Computed values

- NaCuSe$_{2}$ in P2$_{1}$/c, temperature: 600, bands: hse06, carriers: electrons, doping: 19: phonons at Γ and the response to a field (r2SCAN+rVV10) static dielectric constant used in AMSET 16.2, effective POP energy 15 meV
- BaCuSn2 in Cmcm: DFT-LDA density ρ 7.15 g/cc, energy relative to competing phases -5 meV per atom, D(E$_{F}$) 0.45 per eV per atom
- Na$_{3}$Cd$_{2}$In$_{9}$ in Immm, (121) face: r2SCAN+rVV10 (remark: perhaps lowered by a distortion) γ$_{surf}$ 0.66 J/m²
- AgZnInTe3 in C222: HSE06 hybrid DFT computed lowest direct bandgap 0.98 eV
- CaTi$_{2}$SnO$_{6}$ in Pmn2$_{1}$, (110) face: r2SCAN meta-GGA (remark: perhaps lowered by a distortion) γ$_{surf}$ 0.80 J/m²
- LiMg6 in R-3, (21-31) surface: r2SCAN meta-GGA work function φ 3.85 eV
- GdCdSn in P6$_{3}$/mmc, (11$\bar{2}$2) face: r2SCAN meta-GGA work function φ 4.02 eV
- PrCoGe2 in Cmcm: r2SCAN meta-GGA (remark: 4f moments left out) total magnetic moment per atom 0.00 μ_B/atom